Computed values

Q: What does r2SCAN give for rhombohedral Mg4ZnTe5 (R3m, No. 160)?
A: The calculated VBM–CBM gap is 2.09 eV.

Task: estimate the PBEsol+D3(BJ) result for CdHgSe2 (I-42d).
Answer: average volume per atom 28.4 Å³ per atom

Q: What does HSE03 give for rhombohedral CaSc2ZrO6 (R3, No. 146)?
A: The calculated VBM–CBM gap is 5.85 eV.

Q: What does PBEsol give for orthorhombic Sc3As2Se (Immm, No. 71)?
A: The calculated VBM–CBM gap is 0.00 eV.

Task: estimate the HISS result for rhombohedral Ir4P4Te3S (R3, No. 146) (under biaxial strain of -1.5% in the (0001) plane).
Answer: average volume per atom 17.1 Å³ per atom

Q: What does rev-vdW-DF2 give for orthorhombic Ta2NbAsP2 (Amm2, No. 38)?
A: The average volume per atom is 16.5 Å³ per atom.

Q: What does HSE06 give for cubic Ni2ZnSb (Fm-3m, No. 225)?
A: The density of electronic states g(E) within roughly 0.2 eV on either side of the Fermi level is 0.269 states/eV per atom and the average Fermi velocity is 9.296 10⁵ m/s.

Task: estimate the rVV10 result for monoclinic FeAsS4 (C2/m, No. 12) (remark: not the ground state).
Answer: net magnetization 0.16 μB/atom

Q: What does PET-OMat-S (machine-learned potential) give for tetragonal CaZn3Al (I4mm, No. 107)?
A: The GH is 17.92 GPa, the E_Hill is 48.32 GPa, the single-crystal elastic constant C11 is 77.14 GPa, the single-crystal elastic constant C12 is 34.71 GPa, the single-crystal elastic constant C13 is 44.41 GPa and the single-crystal elastic constant C33 is 76.34 GPa.

Task: estimate the PET-OMat-S (machine-learned potential) result for monoclinic Sc4HfTiIr6 (C2/m, No. 12) (+1% biaxial strain in (100), no Poisson relaxation) (remark: without LO-TO splitting).
Answer: top zone-centre optical mode 272 cm^-1

Task: estimate the r2SCAN result for trigonal SrPbWO6 (P312, No. 149) (remark: without LO-TO splitting).
Answer: top zone-centre optical mode 767 cm^-1

Q: What does PBEsol give for cubic Sc6SiGeC2 (Fm-3m, No. 225)?
A: The density of electronic states g(E) within roughly 0.2 eV on either side of the Fermi level is 0.458 states/eV per atom.

Q: What does PBEsol give for trigonal CaBeZnTe3 (P3m1, No. 156)?
A: The me* is 0.15 m_0.

Q: What does RPA@r2SCAN give for CaHN (I4mm)?
A: The enthalpy of formation is -0.78 eV per atom.

Task: estimate the MS0 result for cubic Be5Pt (F-43m, No. 216) (under biaxial strain of -1.2% in the (001) plane).
Answer: average volume per atom 8.5 Å³ per atom

Q: What does PBEsol give for cubic Ti3AuN (Pm-3m, No. 221)?
A: The single-crystal elastic constant C44 is 64.33 GPa, the largest atomic spin magnetic moment is 0.129 μ_B, the polycrystalline Poisson's ratio ν (Hill average) is 0.329, the longitudinal sound velocity vl (polycrystalline) is 5.908 km s⁻¹, the transverse wave speed cT in a polycrystalline solid is 2.986 km s⁻¹ and the θD^el is 416.9 K.